Computed values

C4H6N2O6 [P-1]
functional: r2SCAN+rVV10
stiffness matrix element C45: -0.1 GPa
stiffness matrix element C46: 1.7 GPa
stiffness matrix element C56: -5.0 GPa

Rb3LiTi7O16 [P1]
functional: r2SCAN
energy separation ΔE to the next valence band: 0.17 eV

Ir4MgSi6 [No. 121]
functional: r2SCAN
lightness (L*): 65
a*: -1
colour coordinate b*: -1
C* value in CIELAB color space: 1

TlMoBr6 [P-1]
functional: HSE06
computed bandgap energy: 0.99 eV

CdCoLa4 [No. 216]
functional: r2SCAN
computed bandgap energy: 0.00 eV

Mn2PuO6 [Pnnm]
functional: HSE06
computed bandgap energy: 1.27 eV

AlZr3O [No. 63]
functional: r2SCAN
electric field gradient (EFG) Vzz at aluminum nuclei: 2.35 ×10²¹ V/m²
aluminum electric field gradient (EFG) asymmetry parameter: 0.66
magnitude of CQ(Al): 8.33 MHz
highest Al NQR frequency: 2.33 MHz
electric field gradient (EFG) Vzz at oxygen nuclei: 1.40 ×10²¹ V/m²
oxygen electric field gradient (EFG) asymmetry parameter: 0.83

Bi2Fr3Cl9 [No. 164]
functional: r2SCAN+rVV10
average Bader volume per Fr atom: 43.1 Å³
average Bader volume per Bi atom: 19.9 Å³
average Bader volume per Cl atom: 33.6 Å³